With rVV10, we obtain for urea phase IV (CH4N2O) (pressure: 0.5 GPa) a mean atomic volume of 8.0 Å^3/atom.
Calculations on K2MnGeF6 (space group #148) (120° spiral spin structure) with HSE06 hybrid DFT yield a net magnetic moment μ of 0.00 Bohr magnetons per atom.
Calculations on PtPdFe3 (space group #107) with MACE-MPA-0 (machine-learned potential) yield a G_VRH of 54.91 GPa, an E_Hill of 148.7 GPa, a Poisson's ratio νH in the Hill approximation of 0.354, a polycrystalline P-wave velocity of 4.611 km/s, a polycrystalline transverse sound velocity of 2.192 km/s and a Debye temperature from elastic constants of 307.3 K.
Calculations on Sr2Rh4NiP3 (space group #115) ((100) plane strained biaxially by +2%) with SevenNet-0 (machine-learned potential) yield a ΔE vs. the undeformed cell of 4.627 meV/atom and an average of the two in-plane principal stresses (tension taken as positive) of 2.075 GPa.